DFT results

| Crystal | Space group | Theory | Result |
|---|---|---|---|
| Zr$_2$CaSrO$_6$ | P4$_2$mc | DFT-PBEsol | electronic dielectric constant 4.66; min. optical phonon freq. (Γ point) 48 cm-1; frequency of the highest optical mode at the Γ point (LO–TO splitting included) 770 cm-1; average polar-mode frequency ⟨ω⟩ 114 cm-1 |
| NaGaTe2 | I4/mcm, no. 140 | DFT (r2SCAN) | electronic dielectric constant 8.36 |
| PdNa$_2$Cl$_4$ | P4/mmm | DFT (r2SCAN) | electronic dielectric constant 2.94; lowest optical phonon frequency -34 cm-1; frequency of the highest optical mode at the Γ point (LO–TO splitting included) 347 cm-1 |
| AlLi$_3$F$_6$ | Fm-3m | DFT (r2SCAN) | electronic dielectric constant 1.93 |
| CuYS$_2$ | Pnma | DFT (r2SCAN) | electronic dielectric constant 7.18 |
| AlCuTe$_2$ | I-42d | DFT (r2SCAN) | electronic dielectric constant 8.59; min. optical phonon freq. (Γ point) 61 cm-1; frequency of the highest optical mode at the Γ point (LO–TO splitting included) 330 cm-1; inverse effective dielectric constant (1/ε$_∞$ − 1/ε_0) 0.0178 |
| CdZnSe$_4$C$_4$N$_4$ | I-4 | DFT (r2SCAN) | electronic dielectric constant 3.41; min. optical phonon freq. (Γ point) 42 cm-1; frequency of the highest optical mode at the Γ point (LO–TO splitting included) 2215 cm-1 |
| CuC$_4$N$_3$ | Ima2 | DFT (r2SCAN) | electronic dielectric constant 4.07 |
| WV$_4$O$_{13}$ | Pm | DFT (r2SCAN) | electronic dielectric constant 5.19; lowest optical phonon frequency 20 cm-1; frequency of the highest optical mode at the Γ point (LO–TO splitting included) 1087 cm-1; largest principal value of Z*(V) 9.73 e |
| In$_2$MgSe$_4$ | P-1 | DFT (r2SCAN) | electronic dielectric constant 6.25 |
| Th2AsO5F | P-1 | DFT (r2SCAN) | electronic dielectric constant 3.69 |
| PbCaBa$_2$F$_8$ | I4/mmm | DFT (r2SCAN) | electronic dielectric constant 2.49; lowest optical phonon frequency 74 cm-1; maximum vibrational wavenumber 370 cm-1 |